Calculated properties

Crystal	Symmetry	Method	Remark	Result
tetragonal Cu2FeGeTe4	I-42m	DFT-r2SCAN	-	V/N 27.0 Å^3/atom
Ca2RuO4	Pbca	DFT-HSE06	-	calculated energy band gap 2.02 eV
orthorhombic barium gallate (BaGa2O4)	Ama2	r²SCAN+U	-	ρ_calc 5.12 g/cm^3
cubic GdPdAu6	Fm-3m	DFT-r2SCAN	the magnetic order is undecided	net spin moment 0.92 μ_B/atom
triclinic Si2H5Cl2	P1	r²SCAN+D4	-	heat of formation -0.31 eV per atom
tetragonal NaAgSe	P4/nmm	DFT-r2SCAN	-	net spin moment 0.00 μ_B/atom
CaMnSn	P-62m	DFT-r2SCAN	-	net spin moment 0.00 μ_B/atom
HfTa2O4N2	C2/c	DFT-PBE	-	heat of formation -2.38 eV per atom
tetragonal Li3MnH5	P4/mbm	DFT-r2SCAN	-	net spin moment 0.00 μ_B/atom
rhombohedral TiVO3	R3c	DFT-r2SCAN	-	largest atom-resolved magnetic moment 1.76 μ_B; saturation magnetization 0.00 T; energy of the lowest non-ferromagnetic order relative to the ferromagnetic state -116.2 meV per magnetic atom
wolframite-type magnesium molybdate	-	DFT-r2SCAN	-	ρ_calc 4.69 g/cm^3; formation energy with respect to competing phases 6 meV per atom; E_coh 5.60 eV per atom
tetragonal KLi2CrF6	P4mm	r²SCAN+U	-	ρ_calc 2.87 g/cm^3; formation energy with respect to competing phases 105 meV per atom
rhombohedral CoTcI6	R3	r²SCAN+U+rVV10	-	V/N 34.5 Å^3/atom
LuAuO2	R-3m	DFT-HSE06	-	calculated direct gap Eg^dir 3.55 eV
ThTe	P-6m2	DFT-PBE	-	calculated energy band gap 0.00 eV
monoclinic vanadium monoxide (VO)	C2/m	DFT-r2SCAN	-	largest atom-resolved magnetic moment 1.46 μ_B; saturation magnetization 0.00 T; absolute value of the spin polarization at EF 0.0 %